First-principles data

r2SCAN meta-GGA gives CsSbO2 (C2/c) an average distance from the Cs site to its 6 nearest neighbors of 3.215 Å.
HSE06 hybrid DFT gives the cesium thorium tin sulfide Cs2ThSnS4 (P2/m) an average distance from the Cs site to its 6 nearest neighbors of 3.526 Å.
r2SCAN meta-GGA predicts that YCs2BiSeS3 (Pm) has an average distance from the Cs site to its 6 nearest neighbors of 3.517 Å.